Compound  Case  Functional  Remark  Result
α-In2Se3-type Al2Te3 bilayer with AcBbA BcCaB stacking and the fourfold-coordinated cations of both layers next to the interface  registry given bottom first, anions in caps  r2SCAN+rVV10  not checked against measurements  d_int (distance between the layers' facing atomic planes) 3.604 Å; potential step ΔV (upper minus lower vacuum) -12.0 mV; interlayer shear mode of rigid layers 11.0 cm^-1; rigid-layer LBM frequency 20.1 cm^-1; ⟨φ⟩_top − ⟨φ⟩_bottom (layer averages of the electrostatic potential at the atoms) -15.4 mV; transferred electron density Δn (bottom layer → top layer) 0.53 ×10¹² cm⁻²
bilayer of GaSe-type Ga2SSe (Se-Ga-Ga-S from the bottom) on ZrS2 in AbC AbbA stacking  registry given bottom first, anions in caps, strained to a shared lattice constant a  LDA  not checked against measurements  d_int (distance between the layers' facing atomic planes) 2.879 Å; potential step ΔV (upper minus lower vacuum) -63.1 mV; interlayer shear mode of rigid layers 20.0 cm^-1; rigid-layer LBM frequency 36.8 cm^-1
a bilayer of GaSe-type Ga2SSe (S-Ga-Ga-Se from the bottom) on GaSe in AbbA BaaB stacking  sites lettered from the bottom, anions in capitals, strained to a common lattice  optB86b-vdW  not checked against measurements; sensitive to the choice of valence shells  d_int (distance between the layers' facing atomic planes) 3.197 Å
monolayer of MgCl2 stacked on an identically oriented PtS2 monolayer in the AbC AbC arrangement  registry given bottom first, anions in caps, strained to a shared lattice constant a  r2SCAN+rVV10  not checked against measurements  d_int (distance between the layers' facing atomic planes) 3.106 Å; potential step ΔV (upper minus lower vacuum) 193.8 mV; interlayer shear mode of rigid layers 19.1 cm^-1; rigid-layer LBM frequency 35.1 cm^-1; transferred electron density Δn (bottom layer → top layer) -5.06 ×10¹² cm⁻²
a bilayer of PtSSe (S-Pt-Se from the bottom) on PtSSe (Se-Pt-S from the bottom) in AcB CbA stacking  sites lettered from the bottom, anions in capitals  optB86b-vdW  not checked against measurements; sensitive to the choice of valence shells  d_int (distance between the layers' facing atomic planes) 2.947 Å
antiparallel bilayer ZnCl2 (CdI2 structure) in AbC AcB stacking  registry given bottom first, anions in caps  LDA  not checked against measurements  d_int (distance between the layers' facing atomic planes) 2.993 Å; potential step ΔV (upper minus lower vacuum) 1.5 mV; interlayer shear mode of rigid layers 16.7 cm^-1; rigid-layer LBM frequency 35.2 cm^-1; ⟨φ⟩_top − ⟨φ⟩_bottom (layer averages of the electrostatic potential at the atoms) 2.2 mV
bilayer of GaSe-type Ga2SSe (S-Ga-Ga-Se from the bottom) on PtSe2 in AbC AbbA stacking  registry given bottom first, anions in caps, strained to a shared lattice constant a  r2SCAN+rVV10  not checked against measurements  d_int (distance between the layers' facing atomic planes) 3.104 Å; potential step ΔV (upper minus lower vacuum) 353.6 mV; interlayer shear mode of rigid layers 15.3 cm^-1; rigid-layer LBM frequency 23.5 cm^-1; transferred electron density Δn (bottom layer → top layer) -3.67 ×10¹² cm⁻²
bilayer of α-In2Se3-type Al2Se3 (fourfold side up) on α-In2Se3-type Al2Se3 (fourfold side down) in AbBcA BcAaB stacking  registry given bottom first, anions in caps  r2SCAN+rVV10  not checked against measurements  d_int (distance between the layers' facing atomic planes) 3.300 Å; interlayer shear mode of rigid layers 13.8 cm^-1; rigid-layer LBM frequency 25.3 cm^-1